CrB-type YGe (110) (Cmcm, #63) (film 3.9 angstroms in thickness) was studied in r2SCAN, where its DOS within ~0.2 eV of EF equals 1.072 states/eV per atom.
The neutral Co vacancy (site 3 of 3) in Co7Pd (P-6m2, #187) (24 atoms/cell) was studied in PBEsol, where its DOS within ~0.4 eV of EF equals 0.997 states/eV per atom, its spin polarization near the Fermi level equals -58.37 %, its cell spin magnetic moment equals 33.97 μB and its largest on-site spin moment equals 1.751 μB.
Within r2SCAN, the neutral Se vacancy (site 3 of 3) in Pb3Se2Te (P2/m, #10) (24 atoms per supercell, pure elements as reference) is found to have an E_f of 2.50 eV.
KSr2BiO5 (Immm, #71) was studied in r2SCAN+D4 (remark: doubtful), where its directionally averaged hole effective mass (harmonic mean) equals 2.436 mₑ.
Within PBEsol, SrCaMg4O6 (C2) is found to have an effective mass of electrons of 0.33 mₑ.
Ba2Sr3Ca4 (C2/m) was studied in r2SCAN+SOC (remark: doubtful: it includes the strain energy of another functional's geometry), where its formation energy per atom equals 0.03 eV atom⁻¹.
Within HSE06, Zr4NiGa (100) (I422, #97) (film 6.7 angstroms in thickness) is found to have a calculated energy gap of 0.00 eV.
Within vdW-DF2, the neutral Pd vacancy (next to 2 Au, 4 In and 6 Pd) in Pd5AuIn2 (I4/mmm, #139) (32 atoms per supercell, pure elements as reference) (remark: doubtful: it includes the strain energy of another functional's geometry) is found to have an E_f of 0.00 eV.
Within v2-sregTM, Sc4BiAs2 (P21/m, #11) is found to have a DOS within ~0.4 eV of EF of 0.627 states/eV per atom.
Ca10N4SeS3 (P1, #1) was studied in SevenNet-0 (machine-learned potential), where its shear sound speed (polycrystalline) equals 3.265 km s⁻¹ and its ΘD (elastic) equals 390.3 K.
Within SevenNet-0 (machine-learned potential), CaLaCo4P4 (P4/mmm, #123) is found to have an atomic volume of 15.1 Å³ per atom.
The (101) surface of ZrBi (P4/nmm) (13.4 Å film) was studied in r2SCAN, where its surface energy equals 1.07 J/m².
A neutral Pd vacancy in V3Mo2Pd (P4/mmm) (24-atom cell) was studied in HSE06, where its DOS within ~0.4 eV of EF equals 0.599 states/eV per atom.
V5Ir (Cmmm, #65) was studied in r2SCAN, where its atomic volume equals 13.2 Å³ per atom.
Within DSH, a Sb-on-Se substitution in TeOSe (P21/m, #11) (1 of 8 replaced) is found to have a calculated highest occupied to lowest unoccupied eigenvalue gap of 0.863 eV, a cell spin magnetic moment of 1 μB and a largest on-site spin moment of 0.408 μB.
A neutral Cu interstitial in BeZn3S4 (P-43m) (32-atom cell) was studied in r2SCAN+D3(BJ), where its calculated largest energy gap near the Fermi level equals 2.983 eV and its calculated highest occupied to lowest unoccupied eigenvalue gap equals 0.000 eV.
LaZn2In (001) (Pmma, #51) (film 23.0 angstroms in thickness) was studied in r2SCAN, where its surface energy equals 0.62 J/m².
A Sb-on-S substitution (site 1 of 2) in a sheet of TiS2I2 (1 of 12 replaced) was studied in r2SCAN (remark: doubtful), where its IP equals 5.42 eV.
Within r2SCAN, the neutral Rh vacancy in Mg3TiRh4 (P4/mmm, #123) (32 atoms/cell) is found to have a DOS within ~0.4 eV of EF of 0.383 states/eV per atom.
Within rev-vdW-DF2, HfNb4C3 (P63/mmc) (remark: doubtful: it includes the strain energy of another functional's geometry) is found to have a formation energy per atom of -0.54 eV atom⁻¹.
Ru3CoNi2 (Cm, #8) was studied in PBEsol (remark: without LO-TO splitting), where its maximum zone-center phonon frequency (no LO-TO splitting) equals 276 cm^-1.
Within WC, Ba2GaAsP (100) (Pmmn, #59) (film 4.3 angstroms in thickness) is found to have a DOS within ~0.2 eV of EF of 0.848 states/eV per atom.
The neutral Se vacancy (site 2 of 6) in TiHfTaSe6 (P3m1, #156) (36 atoms/cell) was studied in HSE06+D3(BJ), where its DOS within ~0.4 eV of EF equals 0.310 states/eV per atom.
Within AM05, MgTiN2 (Pnma, #62) (remark: doubtful: it includes the strain energy of another functional's geometry) is found to have a formation energy per atom of -1.30 eV atom⁻¹.
SrAuBi (110) (F-43m, #216) (film 12.5 angstroms in thickness) was studied in LDA, where its calculated energy gap equals 0.22 eV.
Pd3Ag2Sn (Cmmm) was studied in r2SCAN, where its atomic volume equals 16.5 Å³ per atom.
Within optB88-vdW, neutral Ta on the vanadium site in TaNb4VC3 (P3m1, #156) (36 atoms per supercell, pure elements as reference) (remark: doubtful: it includes the strain energy of another functional's geometry) is found to have an E_f of -0.32 eV.
Within mBEEF, the neutral As vacancy (site 3 of 5) in In4Ga2PAs5 (Pm, #6) (24 atoms per supercell, pure elements as reference) (remark: doubtful: it includes the strain energy of another functional's geometry) is found to have an E_f of 2.70 eV.
A W-on-Nb substitution in Zr3NbC2N2 (P-6m2, #187) (1 of 4 replaced) was studied in PBEsol, where its ΔE_sub equals 0.89 eV.
Within HSE06, SrCu2In5 (001) (C2/m, #12) (film 8.1 angstroms in thickness) is found to have a DOS within ~0.2 eV of EF of 0.389 states/eV per atom.
Within rVV10, the neutral I vacancy (site 3 of 3) in Mg2BrI3 (Pm, #6) (24 atoms per supercell, pure elements as reference) is found to have an E_f of 3.63 eV.
Within EV93, AgGa6 (P4/mmm, #123) is found to have a DOS within ~0.4 eV of EF of 0.359 states/eV per atom.